Relaxed structures from a DFT study of the reaction Ga(C2H5)3(g) + NH2* → NH(Ga(C2H5)2)* + C2H6(g) (exchange with a surface group; the two bonds swap partners) at a surface Al atom on otherwise H-covered AlN(0001)

They can include metastable forms and reference structures, such as a clean host or a free molecule. Learned potentials proposed many of the starting structures, and made any amorphous part.

A slab (Al48B3C6F9GaH34N49), relaxed in r2SCAN+rVV10 with the first 45 atoms held:
150
Lattice="10.7519 0 0 -5.3759 9.3114 0 0 0 30" pbc="T T F"
F 3.006 1.156 6
F 8.248 2.026 6
F -0.502 3.026 6
F -2.37 4.259 6
F 2.872 5.129 6
F 4.874 6.13 6
F 3.006 7.363 6
F -2.504 8.233 6
F -0.502 9.234 6
B 3.584 0 6.457
B -1.792 3.104 6.457
B 3.584 6.208 6.457
H 8.96 0 6.987
H 0.896 1.552 6.987
H 6.272 1.552 6.987
H 3.584 3.104 6.987
H 0.896 4.656 6.987
H 6.272 4.656 6.987
H -1.792 6.208 6.987
H -4.48 7.76 6.987
H 0.896 7.76 6.987
N 3.584 0 7.997
N 8.96 0 7.997
N 0.896 1.552 7.997
N 6.272 1.552 7.997
N -1.792 3.104 7.997
N 3.584 3.104 7.997
N 0.896 4.656 7.997
N 6.272 4.656 7.997
N -1.792 6.208 7.997
N 3.584 6.208 7.997
N -4.48 7.76 7.997
N 0.896 7.76 7.997
Al 1.792 0 8.585
Al 7.168 0 8.585
Al -0.896 1.552 8.585
Al 4.48 1.552 8.585
Al 1.792 3.104 8.585
Al 7.168 3.104 8.585
Al -0.896 4.656 8.585
Al 4.48 4.656 8.585
Al -3.584 6.208 8.585
Al 1.792 6.208 8.585
Al -0.896 7.76 8.585
Al 4.48 7.76 8.585
N 9.86 1.539 10.481
N 4.482 1.555 10.467
N 1.789 3.101 10.459
N 7.166 3.092 10.472
N 4.484 4.649 10.468
N -0.896 4.661 10.477
N -3.582 6.221 10.455
N 1.78 6.212 10.467
N -0.89 7.762 10.473
N 4.485 7.769 10.466
N -3.588 9.31 10.475
N 1.792 9.31 10.471
Al 3.583 0.005 11.096
Al 0.902 1.545 11.099
Al 6.26 1.545 11.1
Al -1.788 3.096 11.081
Al 3.583 3.095 11.083
Al 0.9 4.658 11.083
Al 6.285 4.66 11.057
Al -1.79 6.221 11.086
Al 3.581 6.217 11.062
Al 0.892 7.76 11.106
Al 6.265 7.768 11.107
Al 3.583 9.3 11.106
N 6.307 4.666 12.91
N 3.578 6.215 12.94
N 3.583 0.014 12.994
N 0.907 1.546 12.977
N 6.25 1.545 12.986
N -1.783 3.09 12.995
N 3.576 3.098 12.952
N 0.904 4.657 12.956
N -1.789 6.23 12.958
N 0.894 7.762 12.99
N 6.258 7.767 12.989
N 3.577 9.288 12.993
Al 7.139 3.106 13.536
Al -0.883 4.688 13.534
Al 4.508 4.66 13.475
Al 7.161 0.003 13.619
Al 9.879 1.505 13.57
Al 4.457 1.572 13.648
Al 1.792 3.106 13.594
Al -3.581 6.22 13.583
Al 1.798 6.203 13.583
Al 4.471 7.731 13.645
Al -0.903 7.777 13.613
Al -3.581 9.307 13.635
N 4.582 4.659 15.288
N 7.177 3.102 15.425
N -0.906 4.662 15.417
N -3.568 6.224 15.44
N 1.784 -0.001 15.515
N 7.143 0.006 15.502
N 9.859 1.515 15.471
N 1.785 3.127 15.469
N 1.787 6.189 15.476
N -0.896 7.78 15.499
N 4.437 1.637 15.565
N 4.438 7.684 15.557
Al -1.781 3.091 15.679
Al 6.307 4.676 16.043
Al 0.896 7.747 16.031
Al 0.908 1.562 16.149
Al 6.264 1.586 16.145
Al 3.568 3.285 16.05
Al 0.856 4.648 16.124
Al 3.579 6.039 16.053
Al -1.808 6.211 16.111
Al 3.567 0.031 16.185
Al 6.27 7.737 16.171
Al 3.564 9.275 16.178
N 3.413 4.667 17.525
H 6.199 4.622 17.64
H 0.871 1.666 17.734
H 6.337 1.683 17.731
H 0.696 4.67 17.709
H -1.795 6.103 17.692
H 0.969 7.601 17.737
H 6.298 7.699 17.767
H 3.535 9.31 17.768
H 4.966 0.134 18.111
H 4.288 4.662 18.054
H 2.643 4.658 18.19
C -1.495 9.216 18.17
H -1.701 8.151 18.359
H 3.366 1.862 18.973
C 3.245 0.804 19.227
H 2.175 0.612 19.295
Ga 0.339 7.918 19.329
H 7.222 0.662 19.444
H -0.499 5.526 19.492
H -2.63 6.827 19.813
H 3.357 8.002 19.884
H 3.678 0.669 20.224
C -0.528 6.376 20.173
C 1.558 9.205 20.161
C -1.954 6.648 20.652
C 2.785 8.461 20.695
H 6.395 0.388 20.976
H 0.121 6.137 21.024
H -2.348 5.79 21.202
H 3.467 9.143 21.21
H -2.01 7.513 21.317
H 2.517 7.674 21.405

A slab (Al48B3C6F9GaH34N49), relaxed in r2SCAN+rVV10 with the first 45 atoms held:
150
Lattice="10.7519 0 0 -5.3759 9.3114 0 0 0 30" pbc="T T F"
F 3.006 1.156 6
F 8.248 2.026 6
F -0.502 3.026 6
F -2.37 4.259 6
F 2.872 5.129 6
F 4.874 6.13 6
F 3.006 7.363 6
F -2.504 8.233 6
F -0.502 9.234 6
B 3.584 0 6.457
B -1.792 3.104 6.457
B 3.584 6.208 6.457
H 8.96 0 6.987
H 0.896 1.552 6.987
H 6.272 1.552 6.987
H 3.584 3.104 6.987
H 0.896 4.656 6.987
H 6.272 4.656 6.987
H -1.792 6.208 6.987
H -4.48 7.76 6.987
H 0.896 7.76 6.987
N 3.584 0 7.997
N 8.96 0 7.997
N 0.896 1.552 7.997
N 6.272 1.552 7.997
N -1.792 3.104 7.997
N 3.584 3.104 7.997
N 0.896 4.656 7.997
N 6.272 4.656 7.997
N -1.792 6.208 7.997
N 3.584 6.208 7.997
N -4.48 7.76 7.997
N 0.896 7.76 7.997
Al 1.792 0 8.585
Al 7.168 0 8.585
Al -0.896 1.552 8.585
Al 4.48 1.552 8.585
Al 1.792 3.104 8.585
Al 7.168 3.104 8.585
Al -0.896 4.656 8.585
Al 4.48 4.656 8.585
Al -3.584 6.208 8.585
Al 1.792 6.208 8.585
Al -0.896 7.76 8.585
Al 4.48 7.76 8.585
N 1.788 -0.001 10.475
N 9.861 1.54 10.481
N 4.482 1.554 10.467
N 1.789 3.102 10.46
N 7.165 3.093 10.472
N 4.483 4.649 10.469
N -0.896 4.661 10.478
N -3.581 6.22 10.456
N 1.78 6.212 10.466
N -0.891 7.762 10.473
N 4.485 7.768 10.466
N 1.791 9.31 10.471
Al 3.583 0.005 11.098
Al 0.902 1.545 11.099
Al 6.259 1.546 11.1
Al -1.788 3.096 11.08
Al 3.583 3.094 11.085
Al 0.901 4.658 11.085
Al 6.285 4.66 11.056
Al -1.79 6.221 11.087
Al 3.58 6.217 11.062
Al 0.891 7.759 11.106
Al 6.265 7.768 11.106
Al 3.584 9.301 11.104
N 6.306 4.666 12.91
N 3.575 6.214 12.941
N 3.582 0.013 12.996
N 0.907 1.547 12.978
N 6.248 1.545 12.985
N -1.783 3.09 12.991
N 3.576 3.097 12.955
N 0.905 4.659 12.958
N -1.788 6.23 12.96
N 0.892 7.761 12.991
N 6.258 7.767 12.988
N 3.579 9.288 12.989
Al 7.14 3.106 13.534
Al -0.883 4.687 13.534
Al 4.508 4.66 13.474
Al 7.163 0.004 13.612
Al 9.878 1.505 13.567
Al 1.791 3.107 13.595
Al -3.581 6.219 13.582
Al 1.797 6.205 13.588
Al 4.471 7.73 13.641
Al -0.903 7.777 13.618
Al -3.582 9.307 13.636
Al 4.457 1.569 13.651
N 4.58 4.658 15.288
N 7.177 3.101 15.423
N -0.906 4.661 15.418
N -3.569 6.222 15.439
N 7.149 0.01 15.489
N 9.857 1.515 15.469
N 1.784 3.129 15.47
N 1.785 6.194 15.485
N 4.436 7.68 15.549
N -0.896 7.78 15.508
N -3.596 9.31 15.516
N 4.436 1.63 15.572
Al -1.783 3.09 15.684
Al 3.567 3.282 16.049
Al 6.305 4.675 16.042
Al 0.899 7.76 16.034
Al 0.906 1.564 16.147
Al 6.269 1.581 16.137
Al 0.853 4.65 16.129
Al 3.579 6.038 16.054
Al -1.81 6.208 16.114
Al 3.558 0.027 16.198
Al 6.266 7.734 16.167
Al 3.567 9.273 16.17
N 3.412 4.653 17.525
H 6.195 4.61 17.64
H 0.866 1.681 17.73
H 6.361 1.653 17.722
H 0.69 4.682 17.715
H -1.817 6.087 17.696
H 0.992 7.728 17.748
H 6.285 7.683 17.76
H 3.552 9.289 17.761
H 4.286 4.652 18.057
H 4.831 0.334 18.232
H 2.64 4.638 18.188
C -1.552 9.179 18.197
H -1.522 8.077 18.276
H 1.912 0.093 19.185
H 2.897 1.543 19.236
C 2.934 0.454 19.293
Ga 0.417 8.123 19.348
H 7.577 0.606 19.422
H -0.652 5.821 19.447
H 5.498 1.944 19.919
C 6.849 0.256 20.153
H 1.769 5.556 20.234
C -0.213 6.476 20.197
H 3.277 0.195 20.299
C 6.035 1.42 20.713
C 0.951 5.795 20.92
H -1.006 6.742 20.902
H 2.037 9.075 20.955
H 6.687 2.153 21.194
H 0.637 4.854 21.378
H 5.301 1.1 21.456
H 1.368 6.421 21.712

A slab (Al48B3C6F9GaH34N49), relaxed in r2SCAN+rVV10 with the first 45 atoms held:
150
Lattice="10.7519 0 0 -5.3759 9.3114 0 0 0 30" pbc="T T F"
F 3.006 1.156 6
F 8.248 2.026 6
F -0.502 3.026 6
F -2.37 4.259 6
F 2.872 5.129 6
F 4.874 6.13 6
F 3.006 7.363 6
F -2.504 8.233 6
F -0.502 9.234 6
B 3.584 0 6.457
B -1.792 3.104 6.457
B 3.584 6.208 6.457
H 8.96 0 6.987
H 0.896 1.552 6.987
H 6.272 1.552 6.987
H 3.584 3.104 6.987
H 0.896 4.656 6.987
H 6.272 4.656 6.987
H -1.792 6.208 6.987
H -4.48 7.76 6.987
H 0.896 7.76 6.987
N 3.584 0 7.997
N 8.96 0 7.997
N 0.896 1.552 7.997
N 6.272 1.552 7.997
N -1.792 3.104 7.997
N 3.584 3.104 7.997
N 0.896 4.656 7.997
N 6.272 4.656 7.997
N -1.792 6.208 7.997
N 3.584 6.208 7.997
N -4.48 7.76 7.997
N 0.896 7.76 7.997
Al 1.792 0 8.585
Al 7.168 0 8.585
Al -0.896 1.552 8.585
Al 4.48 1.552 8.585
Al 1.792 3.104 8.585
Al 7.168 3.104 8.585
Al -0.896 4.656 8.585
Al 4.48 4.656 8.585
Al -3.584 6.208 8.585
Al 1.792 6.208 8.585
Al -0.896 7.76 8.585
Al 4.48 7.76 8.585
N 1.788 -0.001 10.475
N 9.861 1.54 10.481
N 4.482 1.555 10.467
N 1.789 3.102 10.46
N 7.165 3.092 10.472
N 4.483 4.648 10.468
N -0.896 4.661 10.477
N -3.582 6.22 10.455
N 1.78 6.212 10.466
N -0.891 7.762 10.473
N 4.485 7.768 10.466
N 1.791 9.31 10.471
Al 3.583 0.005 11.098
Al 0.902 1.545 11.099
Al 6.259 1.546 11.1
Al -1.788 3.096 11.081
Al 3.583 3.094 11.085
Al 0.901 4.658 11.084
Al 6.284 4.66 11.056
Al -1.79 6.221 11.086
Al 3.58 6.217 11.062
Al -4.486 7.769 11.106
Al 0.892 7.759 11.106
Al 3.584 9.3 11.104
N 6.306 4.666 12.91
N 3.576 6.214 12.94
N 3.583 0.014 12.996
N 0.907 1.547 12.978
N 6.248 1.545 12.986
N -1.784 3.09 12.995
N 3.576 3.096 12.955
N 0.905 4.658 12.958
N -1.788 6.23 12.959
N 0.892 7.762 12.991
N 6.258 7.768 12.988
N 3.579 9.287 12.989
Al 7.138 3.106 13.535
Al -0.883 4.688 13.534
Al 4.507 4.659 13.475
Al 7.162 0.004 13.613
Al 9.878 1.504 13.568
Al 1.791 3.107 13.596
Al -3.581 6.219 13.581
Al 1.798 6.205 13.586
Al 4.471 7.73 13.641
Al -0.904 7.777 13.616
Al -3.581 9.307 13.637
Al 4.457 1.57 13.653
N 4.58 4.657 15.288
N 7.176 3.101 15.424
N -0.906 4.661 15.416
N -3.569 6.222 15.437
N 1.781 -0.001 15.517
N 7.148 0.01 15.493
N 9.857 1.515 15.468
N 1.784 3.13 15.471
N 1.785 6.194 15.482
N 4.437 7.681 15.549
N -0.897 7.779 15.505
N 4.436 1.632 15.574
Al -1.782 3.09 15.677
Al 6.307 4.676 16.042
Al 0.898 7.758 16.028
Al 0.906 1.564 16.148
Al 6.269 1.582 16.143
Al 3.566 3.283 16.051
Al 0.853 4.651 16.129
Al 3.579 6.038 16.053
Al -1.811 6.207 16.112
Al 3.56 0.026 16.201
Al 6.268 7.734 16.168
Al 3.566 9.272 16.171
N 3.41 4.66 17.527
H 6.196 4.619 17.639
H 0.861 1.683 17.73
H 6.364 1.659 17.729
H 0.688 4.692 17.715
H -1.817 6.083 17.692
H 0.983 7.698 17.74
H 6.287 7.684 17.761
H 3.553 9.286 17.761
H 4.283 4.658 18.059
H 4.858 0.297 18.232
H 2.638 4.653 18.189
C -1.541 9.182 18.199
H -1.552 8.083 18.304
H 1.94 0.167 19.2
H 2.943 1.605 19.176
C 2.968 0.517 19.28
Ga 0.435 8.054 19.346
H 7.579 0.548 19.41
H -0.993 5.954 19.605
H 5.503 1.852 20.028
C 6.88 0.174 20.157
C -0.251 6.449 20.231
H 3.322 0.301 20.292
H 0.601 5.764 20.302
C 6.084 1.318 20.782
H 2.099 8.972 20.922
H 6.755 2.046 21.245
H 5.392 0.973 21.553
C -0.801 6.773 21.622
H -1.694 7.399 21.564
H -1.08 5.863 22.158
H -0.071 7.302 22.241

A slab (Al48B3C4F9GaH28N49), relaxed in r2SCAN+rVV10 with the first 45 atoms held:
142
Lattice="10.7519 0 0 -5.3759 9.3114 0 0 0 30" pbc="T T F"
F 3.006 1.156 6
F 8.248 2.026 6
F -0.502 3.026 6
F -2.37 4.259 6
F 2.872 5.129 6
F 4.874 6.13 6
F 3.006 7.363 6
F -2.504 8.233 6
F -0.502 9.234 6
B 3.584 0 6.457
B -1.792 3.104 6.457
B 3.584 6.208 6.457
H 8.96 0 6.987
H 0.896 1.552 6.987
H 6.272 1.552 6.987
H 3.584 3.104 6.987
H 0.896 4.656 6.987
H 6.272 4.656 6.987
H -1.792 6.208 6.987
H -4.48 7.76 6.987
H 0.896 7.76 6.987
N 3.584 0 7.997
N 8.96 0 7.997
N 0.896 1.552 7.997
N 6.272 1.552 7.997
N -1.792 3.104 7.997
N 3.584 3.104 7.997
N 0.896 4.656 7.997
N 6.272 4.656 7.997
N -1.792 6.208 7.997
N 3.584 6.208 7.997
N -4.48 7.76 7.997
N 0.896 7.76 7.997
Al 1.792 0 8.585
Al 7.168 0 8.585
Al -0.896 1.552 8.585
Al 4.48 1.552 8.585
Al 1.792 3.104 8.585
Al 7.168 3.104 8.585
Al -0.896 4.656 8.585
Al 4.48 4.656 8.585
Al -3.584 6.208 8.585
Al 1.792 6.208 8.585
Al -0.896 7.76 8.585
Al 4.48 7.76 8.585
N 1.785 0.002 10.469
N 7.168 -0.001 10.463
N -0.891 1.547 10.475
N 4.482 1.556 10.469
N 1.79 3.102 10.462
N 7.164 3.102 10.472
N -0.893 4.66 10.473
N 4.482 4.651 10.473
N -3.582 6.211 10.46
N 1.785 6.207 10.474
N -0.892 7.755 10.469
N 4.483 7.765 10.473
Al 8.961 0.002 11.09
Al 0.898 1.55 11.102
Al 6.268 1.551 11.09
Al -1.79 3.103 11.083
Al 3.581 3.1 11.088
Al 0.896 4.653 11.093
Al 6.275 4.658 11.081
Al -1.788 6.21 11.092
Al 3.582 6.209 11.082
Al -4.478 7.765 11.092
Al 0.892 7.758 11.093
Al -1.795 9.31 11.08
N 6.28 4.661 12.95
N 8.959 0.003 12.965
N 6.267 1.549 12.967
N 0.9 1.552 12.982
N -1.79 3.103 12.988
N 3.578 3.097 12.959
N 0.897 4.649 12.97
N -1.787 6.211 12.966
N 3.581 6.21 12.988
N -4.476 7.767 12.967
N 0.891 7.761 12.97
N -1.797 9.308 12.97
Al 4.494 4.632 13.55
Al 1.791 0.001 13.611
Al -0.885 1.536 13.587
Al 4.471 1.552 13.582
Al 1.796 3.103 13.626
Al 7.15 3.107 13.56
Al -0.887 4.672 13.582
Al -3.58 6.215 13.595
Al 1.766 6.205 13.575
Al -0.899 7.759 13.6
Al 4.494 7.78 13.573
Al 1.793 9.308 13.595
N 4.497 4.646 15.423
N -3.578 6.219 15.444
N 1.795 0.002 15.503
N 7.169 0 15.458
N 4.474 1.55 15.461
N 9.851 1.546 15.485
N 1.799 3.108 15.489
N 7.154 3.105 15.458
N -0.895 4.654 15.476
N 1.786 6.201 15.474
N -0.898 7.764 15.483
N 4.478 7.762 15.467
Al 8.95 3.104 15.824
Al 3.591 6.189 15.759
Al 3.586 0.008 16.003
Al 6.263 1.539 16.044
Al 6.275 4.694 16.124
Al 0.904 7.766 16.143
Al 0.904 1.57 16.172
Al 3.585 3.121 16.179
Al 0.902 4.637 16.179
Al -1.811 6.208 16.153
Al 6.278 7.742 16.159
Al 3.566 9.303 16.164
H 6.2 1.533 17.666
H 6.294 4.73 17.692
H -1.805 6.178 17.736
H 6.228 7.721 17.741
H 0.912 7.789 17.731
H 3.545 9.281 17.746
H 0.843 1.569 17.76
H 0.861 4.657 17.762
H -0.946 8.769 17.802
H 2.991 0.674 17.898
N 3.779 3.167 17.949
H 8.072 3.357 18.124
C -1.756 9.224 18.411
H 2.928 3.183 18.503
H -2.419 8.4 18.678
Ga 5.157 2.326 18.959
H 8.306 1.866 19.07
C 8.074 2.93 19.15
C 4.322 0.616 19.575
H -1.851 3.421 19.668
C 6.724 3.19 19.821
H 6.542 4.264 19.894
H -0.335 9.239 20.025
H 3.573 0.851 20.337
H 6.775 2.801 20.844

A slab (Al48B3C4F9GaH28N49), relaxed in r2SCAN+rVV10 with the first 45 atoms held:
142
Lattice="10.7519 0 0 -5.3759 9.3114 0 0 0 30" pbc="T T F"
F 3.006 1.156 6
F 8.248 2.026 6
F -0.502 3.026 6
F -2.37 4.259 6
F 2.872 5.129 6
F 4.874 6.13 6
F 3.006 7.363 6
F -2.504 8.233 6
F -0.502 9.234 6
B 3.584 0 6.457
B -1.792 3.104 6.457
B 3.584 6.208 6.457
H 8.96 0 6.987
H 0.896 1.552 6.987
H 6.272 1.552 6.987
H 3.584 3.104 6.987
H 0.896 4.656 6.987
H 6.272 4.656 6.987
H -1.792 6.208 6.987
H -4.48 7.76 6.987
H 0.896 7.76 6.987
N 3.584 0 7.997
N 8.96 0 7.997
N 0.896 1.552 7.997
N 6.272 1.552 7.997
N -1.792 3.104 7.997
N 3.584 3.104 7.997
N 0.896 4.656 7.997
N 6.272 4.656 7.997
N -1.792 6.208 7.997
N 3.584 6.208 7.997
N -4.48 7.76 7.997
N 0.896 7.76 7.997
Al 1.792 0 8.585
Al 7.168 0 8.585
Al -0.896 1.552 8.585
Al 4.48 1.552 8.585
Al 1.792 3.104 8.585
Al 7.168 3.104 8.585
Al -0.896 4.656 8.585
Al 4.48 4.656 8.585
Al -3.584 6.208 8.585
Al 1.792 6.208 8.585
Al -0.896 7.76 8.585
Al 4.48 7.76 8.585
N 9.856 1.547 10.475
N 4.482 1.556 10.473
N 1.792 3.106 10.461
N 7.163 3.106 10.474
N -0.893 4.661 10.476
N 4.484 4.651 10.467
N -3.585 6.209 10.463
N 1.786 6.208 10.469
N -0.893 7.755 10.475
N 4.485 7.764 10.467
N -3.59 9.309 10.472
N 1.793 9.309 10.46
Al 3.582 -0.001 11.086
Al 0.897 1.551 11.083
Al 6.274 1.55 11.084
Al -1.793 3.105 11.086
Al 3.587 3.109 11.09
Al 0.899 4.661 11.092
Al 6.267 4.658 11.095
Al -1.794 6.209 11.091
Al 3.586 6.208 11.08
Al 0.898 7.756 11.094
Al 6.267 7.759 11.099
Al 3.585 9.303 11.092
N 3.58 -0.001 12.995
N 6.279 1.548 12.954
N 0.898 1.553 12.953
N -1.793 3.108 12.999
N 3.586 3.111 12.962
N 0.903 4.662 12.969
N 6.266 4.662 12.97
N -1.796 6.208 12.967
N 3.585 6.208 12.967
N 0.898 7.758 12.97
N 6.267 7.757 12.976
N 3.582 9.298 12.964
Al 1.762 0.002 13.583
Al 9.868 1.52 13.558
Al 4.496 1.574 13.56
Al 1.796 3.099 13.59
Al 7.135 3.106 13.569
Al -0.88 4.682 13.567
Al 4.476 4.661 13.609
Al 1.803 6.214 13.596
Al 7.164 6.209 13.615
Al -0.885 7.74 13.578
Al 4.477 7.752 13.614
Al 1.794 9.309 13.606
N 9.859 1.537 15.437
N 4.504 1.553 15.441
N 1.792 3.101 15.442
N 1.779 0.017 15.483
N 7.16 3.1 15.465
N -0.882 4.661 15.479
N 4.475 4.655 15.484
N -3.578 6.207 15.473
N 1.796 6.211 15.481
N 4.476 7.747 15.494
N -0.903 7.756 15.474
N 1.791 9.308 15.463
Al 8.962 3.091 15.723
Al 3.582 0.016 15.764
Al 3.582 3.077 16.138
Al 0.927 4.641 16.054
Al 3.583 6.195 16.075
Al 0.897 7.776 16.146
Al 3.574 9.31 16.147
Al 6.284 1.531 16.156
Al 0.895 1.584 16.179
Al 6.273 4.665 16.154
Al -1.814 6.21 16.174
Al 6.276 7.75 16.16
H 8.929 0.05 17.733
H 6.242 1.545 17.741
H 0.669 1.622 17.742
H 1.017 4.616 17.703
H 6.32 4.663 17.742
H 0.869 7.749 17.735
H -4.43 7.768 17.747
H 4.549 6.078 17.794
H -1.735 6.172 17.757
H 2.998 7.085 17.805
N 3.379 2.982 17.902
C 3.536 6.215 18.242
H 4.082 2.583 18.513
Ga 2.524 4.453 18.693
H 4.537 7.672 19.529
C 3.924 6.776 19.632
H -0.213 3.499 19.839
H 4.49 6.033 20.195
H 3.025 7.025 20.194
H 1.006 2.324 20.301
C 0.602 3.309 20.542
C 1.672 4.397 20.456
H 1.244 5.379 20.676
H 2.456 4.226 21.202
H 0.162 3.255 21.541
